| Formula | System | Method | Result |
|---|---|---|---|
| gaseous Rh(allyl)(CO)3 | name: (allyl)tricarbonylrhodium | ωB97M-V//ωB97X-D3(BJ) | C 2p weight in the excess-electron MO of the rearranged anion 57 %; Rh 4d weight in the excess-electron MO of the rearranged anion 18 %; O 2p weight in the excess-electron MO of the rearranged anion 10 %; C 2s weight in the excess-electron MO of the rearranged anion 8 %; fraction of the rearranged anion's excess-electron orbital lying outside the occupied free-atom shells 7 %; ⟨r²⟩^(1/2) of the extra electron's orbital in the rearranged anion 2.4 Å |
| gaseous Hf(CH2Ph)Cl3 | name: (benzyl)trichlorohafnium | ωB97M-V//ωB97X-D3(BJ) | C 2p weight in the excess-electron MO of the rearranged anion 51 %; Hf 5d weight in the excess-electron MO of the rearranged anion 28 %; Cl 3p weight in the excess-electron MO of the rearranged anion 6 %; H 1s weight in the excess-electron MO of the rearranged anion 4 %; fraction of the rearranged anion's excess-electron orbital lying outside the occupied free-atom shells 9 %; ⟨r²⟩^(1/2) of the extra electron's orbital in the rearranged anion 2.3 Å |